Simulation summary

CH3CH2OH* → CH2CH2OH* + H* on Mo(110), 1.1 C6H5CH3 per nm² precoverage, 1.75 nm² cell by harmonic transition-state theory on r2SCAN+rVV10//rev-vdW-DF2 (remark: the same calculation in rev-vdW-DF2 missed its lab check on clean surfaces' barriers) -> lg(k_fwd/s⁻¹) at 200 °C 5.6, lg(k_fwd/s⁻¹) at 300 °C 6.7, lg(k_fwd/s⁻¹) at 400 °C 7.5, 300 °C reverse rate constant per site at unit coverages, log10(k/s⁻¹) 0.7
Pt(CH2CHCH2)2 + SiCl(CH3)3 → Pt(CH2CHCH2)Cl + Si(CH2CHCH2)(CH3)3 ligand-exchange transition state in the gas phase, singlet path, step 2 of 2 by ωB97X-D3(BJ) -> absolute frequency of the imaginary mode 138 cm⁻¹, internuclear distance R(Pt–Si) of the additional bond between the two reactant fragments 2.69 Å, MBO(Pt–Si) for the additional bond between reactants 1 and 2 0.24, net charge of the first reactant fragment from Hirshfeld population analysis 0.33 e
amorphous oxide of Ga and Zn in the atomic ratio 2:1, O atom (bonded to 3 Ga; 3.03 Å from the defect) at an O vacancy holding two H (charge +2; as one H on metal and a hydroxyl; the missing O was bonded to 2 Ga and 1 Zn; nearest metals Ga at 1.8 Å, Ga at 1.9 Å, Zn at 3.2 Å, Ga at 3.4 Å and Ga at 3.5 Å) by r²SCAN (remark: not checked against measurements; a learned potential made the glass; without the cell's charged background, about 0.2 eV higher per unit of positive charge; with the core hole its sign may differ) -> O 1s XPS binding energy shift (initial-state approximation) referenced to the mean of all O sites in the defect-free film 0.17 eV, initial-state O 1s core-level shift (CLS) from the same atom's binding energy in the pristine structure 0.20 eV
dissociation of adsorbed SiH2F2 into adsorbed SiH2F and F on Rh(100) by r2SCAN+rVV10//rev-vdW-DF2 (remark: the same calculation in rev-vdW-DF2 missed its lab check; the path may rise further; it probably has a faster way to split; only an estimate, as no saddle converged; a reactant or product has no intact minimum; further bonds break past the saddle) -> apparent activation energy relative to the gas-phase reactant -0.35 eV
MgO in Fm-3m, Ni on Mg's site, charge 0, spin 1, about Oh symmetry, nucleus: Mg with 6 O at 2.10 Å, 4.21 Å from the atom with the most spin, mean of 6 alike by HSE (remark: the isotropic part lacks core polarization) -> ²⁵Mg principal hyperfine coupling constant of smallest magnitude -0.70 MHz, intermediate-magnitude principal value of the ²⁵Mg hyperfine tensor -0.70 MHz, magnesium-25 hyperfine interaction along the principal axis of strongest coupling -1.12 MHz
amorphous oxide of In and Ga in the atomic ratio 3:1, In atom (bonded to 5 O; to 6 O without the defect; 3.80 Å from the defect) at interstitial H (charge -1; as a hydroxyl; nearest metals Ga at 2.3 Å, Ga at 2.4 Å, In at 2.8 Å, In at 3.0 Å and In at 3.1 Å) by r²SCAN (remark: such values missed their lab check, which had only other elements; a learned potential made the glass; it may ionize in a larger cell; metals trap two of the electrons, and in HSE06 such forms are almost never as stable as charge +1) -> C_Q(¹¹⁵In) 275 MHz, η_Q 0.05
amorphous 2:1:1 indium-gallium-zinc oxide, interstitial H (charge 0; as H on metal; nearest metals Zn at 1.8 Å, Zn at 1.9 Å, In at 2.0 Å, Zn at 2.4 Å and Ga at 3.2 Å) by HSE (remark: not checked against measurements; a learned potential made the glass) -> E(q) − ½[E(q−1) + E(q+1)], positive when this form is never stable, hydride only at -1 2.26 eV
clean Pd(111), Mg atom (in C5H5Mg; bonded to 5 C, and to 3 Pd of the surface) of reacted MgCp2 (split into C5H5Mg (on Pd) and C5H5 (on Pd)), coverage 0.95 per nm² by r2SCAN ΔSCF on r2SCAN+rVV10 geometries (remark: its lab check passed, but had no case like this; its calibration, in a metal, may not carry over; other products may be lower) -> Mg 2p3/2 core-level binding energy relative to E_F (calibrated against one experimental peak) 49.35 eV
wurtzite Al0.75Sc0.25N with Ti on 8.33% of the cation sites and C on 8.33% of the anion sites, stress-free, one quasi-random Al32Sc12Ti4C4N44 cell, uniform polarization reversal through the layered hexagonal structure by HSE06 on r2SCAN+rVV10 geometries -> computed energy gap (at the transition state) 2.12 eV
transition state of the gas-phase silylation Cu(iPr-amd) + SiH2Cl2 → Cu(SiHCl2) + HiPr-amd, singlet path; HiPr-amd: N,N'-diisopropylacetamidine, iPr-amd: N,N'-diisopropylacetamidinate by ωB97X-D3(BJ) -> absolute frequency of the imaginary mode 1010 cm⁻¹, internuclear distance R(Cu–Cl) of the additional bond between the two reactant fragments 2.21 Å, MBO(Cu–Cl) for the additional bond between reactants 1 and 2 0.57, net charge of the first reactant fragment from Hirshfeld population analysis 0.11 e
gaseous P(NEt2)2(OH), name: bis(diethylamino)(hydroxy)phosphine by PBE0-D3(BJ)//ωB97X-D3(BJ) (remark: not checked against measurements) -> IP_vert 7.11 eV, adiabatic IP 6.79 eV
Zr(CH3)Cp adsorbed on Al-terminated D023-ZrAl3(110) by rev-vdW-DF2 -> net Bader charge of the adsorbate 0.03 e, adsorption-induced work function change at a coverage of one adsorbate per 1.47 nm² -0.41 eV, highest unscaled harmonic adsorbate frequency ω_max 3152 cm⁻¹
β-Si3N4(0001) with 6.0 NH and 6.0 Si-H per nm², etch step (*N)2(*NH)SiH + HF(g) → (*N)2(*NH)SiF + H2(g) (HF replacing H), 1.50 nm² cell by r2SCAN+rVV10 -> slab HOMO energy vs. vacuum after reaction, with any gas-phase product removed -5.27 eV, lowest unoccupied eigenvalue of the reacted slab, referenced to the vacuum level, with no gas-phase products present -0.72 eV, change in outward dipole moment per cell after the reaction step and removal of any gaseous product, relative to the surface before the step -0.10 e Å
reaction Mo(N(CH3)2)4* → Mo(N(CH3)2)3* + N(CH3)2* on Si-terminated tetragonal MoSi2(112) precovered with 4.8 CH3 per nm², 1.65 nm² cell by harmonic transition-state theory on optB88-vdW//rev-vdW-DF2 (remark: the same calculation in rev-vdW-DF2 missed its lab check on clean surfaces' barriers; the surface itself rearranges; the layer rearranges into a higher form than its reference, and a lower one may exist; DFT didn't follow the whole path; may be too fast, as any rise to the separated fragments isn't counted) -> lg(k_fwd/s⁻¹) at 200 °C -15.6, lg(k_fwd/s⁻¹) at 300 °C -11.3, lg(k_fwd/s⁻¹) at 400 °C -8.3, log10 γ (reaction probability per gas-phase collision with the surface, no blocking by the layer, 300 °C) -21.9
Ta2AlC in P63/mmc, Li_i diffusion by RPBE on r2SCAN geometries (remark: not checked against measurements) -> in-plane migration barrier, (001) plane 0.59 eV, upper bound on the 3D migration barrier 5.07 eV, solution energy at the highest saddle point, relative to bulk Li 2.18 eV
an O vacancy with added F near the interface of amorphous HfO2 on amorphous Al2O3, 0.9 Å into the amorphous HfO2 from interface 1 by HISS (remark: one site in one model; the defect moves or rebonds away from this site; a lower structure may be missing; not checked against measurements) -> energy of reaction for passivation, atoms referenced to F2 molecules, Fermi energy at midgap of a-HfO2 (negative = exothermic) -4.33 eV, energy change on passivation from HF, evolving 1/2 H2, with the Fermi level at midgap of amorphous HfO2 (exothermic < 0) -1.28 eV
O vacancy with 2 N in place of 2 O beside it near the interface of Al2O3 on Si(001), 0.2 Å into the amorphous Al2O3 from interface 1, the upper (001) face of Si against Al2O3 by HSE (remark: one site in one model; its rebonding leaves an atom further out short of a bond; this method missed its lab check) -> 29Si isotropic hyperfine interaction at the main spin-bearing atom, charge state +1 -246.2 MHz
polar Pca2₁ phase of ZrO2 doped with C on 3.12% of anion sites and compensated by vacancies on 3.12% of O sites, stress-free, Zr32C2O60 cell by DFT-LDA (remark: not checked against measurements) -> cell length a 5.183 Å, unit-cell edge b 5.042 Å, unit-cell edge c 5.055 Å
amorphous oxide of In and Zn in the atomic ratio 1:3, Zn atom (bonded to 4 O; 3.56 Å from the defect) at an O vacancy holding two H (charge 0; as two H on metals; the missing O was bonded to 4 Zn; nearest metals Zn at 1.7 Å, Zn at 2.0 Å, Zn at 2.5 Å, Zn at 3.1 Å and Zn at 3.4 Å) by HSE06 on r2SCAN geometries (remark: such values missed their lab check; a learned potential made the glass; includes a lasting rearrangement of the glass) -> ⁶⁷Zn quadrupole coupling constant (C_Q) -18.8 MHz
Si4O5N2 (amorphous), reaction Si-N + H2 → Si-H + H-N of one molecule with one Si-N bond, at one 1.73 Å bond picked as typical, with the attacked Si bonded to 2 O and 2 N, and the leaving N to 3 Si at angles of 131° and 131° to the bond by r2SCAN on r2SCAN+rVV10 geometries (remark: barely checked against measurements; a learned potential made the glass; probably about 0.2 eV too low, to judge by coupled cluster on molecules; the attacked bond doesn't fully break; a higher saddle may lie on the way) -> TS energy (relative to the isolated molecule and bare glass) 2.67 eV, activation energy relative to the molecule's lowest-energy state next to the bond 2.70 eV
α-cristobalite SiO2(101) surface with 4.9 single silanols/nm², etch step (*O)2SiF2 + HCl(g) + NH3(g) → (*O)SiClF2 + *OH + NH3(g) (HCl breaking the Si-O back bond, with NH3 as the proton's relay; once the site has reacted with 1 HF), 1.63 nm² cell by r2SCAN+rVV10 (remark: not checked against measurements; a proton is already shared or passed in the adsorbed state) -> pre-reaction coadsorption energy of the two molecules (negative values indicate binding) -1.99 eV
wurtzite beryllia in P63mc, rhodium substitutional on beryllium (Rh_Be) by HSE -> lowest stable charge state q -3 e
bare Cu(100), Cl atom (bonded to 4 Cu of the surface) of reacted Si2Cl6 (split into Cl5Si2 (on Cu) and Cl (on Cu)), coverage 0.99 per nm² by r2SCAN ΔSCF on r2SCAN+rVV10 geometries (remark: not checked against measurements; other products may be lower) -> Cl 2p3/2 binding energy shift relative to Cl bonded to Si in gas-phase Si2Cl6 (work function of the adsorbate-free surface added) -3.19 eV, Cl 2p3/2 BE shift, initial-state part (adsorbate-free surface WF added, reference: Cl bonded to Si in gas-phase Si2Cl6) -0.17 eV, Cl 2p3/2 BE shift due to final-state effects, referenced to Cl bound to Si in Si2Cl6 vapor (WF of the adsorbate-free surface added to the BE) -3.02 eV
amorphous oxide of Ga and Zn in the atomic ratio 1:1, O atom (neighbours Ga at 1.84 Å (which has 4 O), Zn at 1.90 Å (4 O), Zn at 1.92 Å (5 O)), defect-free, quenched sample 4, 1 eV broadening, energy scale calibrated to ZnO's measured peak by r2SCAN with a full core hole (remark: such values missed their lab check; a learned potential made the glass) -> oxygen K-edge XAS onset (0.25 Mb cross-section threshold) 532.48 eV, E_centroid (O K-edge XAS, 528–548 eV) 538.64 eV, O K-edge XANES peak energy (peak 1 of 3) 534.7 eV, photon energy of O K-edge absorption peak 2 of 3 536.3 eV, energy position of peak 3 of 3 in the O K-edge absorption spectrum 540.6 eV
solid Sn(tBu)2(OAc)2, molecular crystal, space group P21/c, 4 formula units per primitive cell by PBE0-D4//rev-vdW-DF2 (remark: the same calculation in rev-vdW-DF2 missed its lab check on differences between like compounds; melting and decomposition are ignored; this method overstates metal-organics' vapor pressures, on average over tenfold) -> log₁₀[p_vap(25 °C)/Pa] 1.3, log₁₀[p_vap(50 °C)/Pa] 2.5, log₁₀[p_vap(100 °C)/Pa] 4.5, log₁₀[p_vap(150 °C)/Pa] 5.9, subl. temp. (VP = 1 mmHg) 315 K
HfF4(100) with an extra HfF4 formula unit, reaction Hf* + 4 F* + 4 SiH4(g) → HfH4(g) + 4 SiH3F(g) at the added Hf atom (originally bonded to 6 F), 1.52 nm² cell by HSE06-D3(BJ)//r2SCAN+rVV10 (remark: r2SCAN+rVV10 missed its lab check on which materials etch) -> overall reaction energy per removed atom 6.50 eV
homogeneous gas-phase protolytic reaction between AlCl2F and HF producing AlClF2 and HCl by PW6B95-D3(BJ)//ωB97X-D3(BJ) (remark: the same calculation in ωB97M-V missed its lab check on activation energies; the saddle lies below the separated products) -> ΔH‡ (298 K, singlet path, vs. separated reactants) -44.9 kJ/mol
S/Si(100), coverage 13.5 S nm⁻², adsorbed on the clean p(2×2) buckled-dimer reconstruction, reaction S(g) → S(surface), 1.18 nm² cell by rev-vdW-DF2//r2SCAN+rVV10 (remark: r2SCAN+rVV10 missed its lab check on metals; a rebuilt layer, which a real surface needn't reach) -> avg. reaction energy, zero to current coverage -4.53 eV
wurtzite aluminium nitride, magnesium-vacancy pair (Mg_Al–V_Al), charge 0, spin 1, about Cs symmetry, nucleus: N with 3 Al at 1.88 to 1.90 Å, 3.56 Å from the atom with the most spin, mean of 2 alike by HSE (remark: the ground state is unsure; may be spin-contaminated) -> spin-up minus spin-down p occupation in the atom's PAW sphere 0.523 electrons
SiH(NMe2)3 adsorbed on bare wurtzite ZnO(10-10), coverage 0.75 per nm², reacted: split into SiC6H18N3 (on O and Zn) and H (on Zn), 1 Si-H bond opened by r2SCAN+rVV10 (remark: not checked against measurements; other products may be lower) -> reactive adsorption energy E_ads vs. gas-phase adsorbate (more negative = stronger binding) -2.87 eV
bixbyite indium sesquioxide, titanium-zinc pair (Ti_In–Zn_In), charge +1, spin 1/2, on the In site with 6 O at a mean 2.19 Å and the In site with 6 O at a mean 2.19 Å, about C1 symmetry, nucleus: In with 6 O at 2.12 to 2.29 Å, 4.79 Å from the atom with the most spin by DD-PBE0 on HSE06 geometries (remark: a lower, rearranged state exists) -> e²Qq/h of ¹¹⁵In -117 MHz, ∫(ρ↑ − ρ↓) dV over the atom's Voronoi cell 0.000 electrons
a-Ga2O3, O atom (bonded to 3 Ga; 3.38 Å from the defect) at an O vacancy holding one H (charge -1; as H on metal; the missing O was bonded to 3 Ga; nearest metals Ga at 1.7 Å, Ga at 1.7 Å, Ga at 2.0 Å, Ga at 3.3 Å and Ga at 3.3 Å) by HSE06 on r2SCAN geometries (remark: such values missed their lab check; a learned potential made the glass; metals trap two of the electrons) -> electric quadrupole coupling constant C_Q of the O-17 nucleus 6.36 MHz